DFT results

Calculations on CH₃CHCH₂* dissociation to CH₃CCH₂* + H* at the (0001) surface of cobalt with r²SCAN+rVV10//rev-vdW-DF2 (remark: the same calculation in rev-vdW-DF2 missed its lab check) yield an activation barrier from the adsorbed reactant of 0.66 eV and an energy of the transition state relative to the gas-phase reactant of -0.68 eV.